Calculated properties

PET-OMat-S+D3(BJ) (machine-learned potential) run on In2Ga2ScAlN6 (space group P1, triclinic) finished: incompressibility = 154 GPa
DFT (LDA) run on Sn3SiGe3C (space group P3m1) (remark: doubtful: it includes the strain energy of another functional's geometry) finished: energy of mixing ΔE_mix (reference states: Sn3SiGe4 and Sn3SiC4, both in space group P3m1) = 265.1 meV atom⁻¹
MACE-MPA-0 (machine-learned potential) run on InTe (indium monotelluride) (space group Fm-3m, cubic), In_Te⁰ defect, in the indium-rich limit, using a cell of 32 atoms finished: formation energy = 0.03 eV
DFT (LDA) run on CdZnTe2(11-20) surface (space group R3m, rhombohedral), slab thickness = 6.6 Å finished: conduction band minimum below the vacuum level = 3.84 eV
DFT (PBE) run on Hf3TiO8 (space group Immm, orthorhombic) (remark: doubtful: it includes the strain energy of another functional's geometry) finished: formation energy per atom = -3.43 eV/atom
DFT (PBE) run on Co (cobalt), (0001) film, thickness t ≈ 12 Å finished: unit-cell parameter a = 2.497 Å, mean NN distance = 2.430 Å, out-of-plane distance between the outermost atoms = 9.974 Å
DFT (PBEsol) run on W3Ag (space group Pm-3m, cubic) finished: electronic DOS in a window of about ±0.4 eV centered on the Fermi energy = 0.575 states/eV per atom
MS2 run on TaNb7C2N2 (space group Pm, monoclinic) (remark: doubtful: it includes the strain energy of another functional's geometry) finished: energy of mixing ΔE_mix (reference states: Nb4CN and Ta4CN, both in space group P21/m) = -0.066 meV atom⁻¹